First-principles data

r2SCAN gives Y3Pt2Ga7 (space group Cmmm) a formation energy of -0.85 eV per atom. r2SCAN gives the Zr-Rh-Pt compound Zr4RhPt (space group I422) a formation energy of -0.71 eV per atom. r2SCAN gives the radium aluminum hydride RaAlH5 (space group Pna2_1) a formation energy of -0.41 eV per atom. r2SCAN predicts that the calcium yttrium niobium oxide Ca2YNbO6 (space group P2_1/c) has a formation energy of -3.39 eV per atom.